Calculated properties

Cs₂Mg₅(BF₄)₁₂ (space group P1̄) by r²SCAN -> net moment 0.0 μB/atom
K5SbH3I (space group Pmc21) by r2SCAN+rVV10 -> net moment 0.0 μB/atom
Mn₃Si₂O(PO₄)₆ (space group P3̄1c) by r2SCAN+U -> energy of formation -2.4 eV/atom
Ti₂Cr₇FeAs₆S₂ (space group P1̄) by PBEsol (remark: the magnetic order is undecided) -> largest atomic moment 1.45 μB, magnetisation 0.08 T, size of the spin polarisation at Fermi level 11 %, lead of parallel spins over the best other order 1 meV per magnetic atom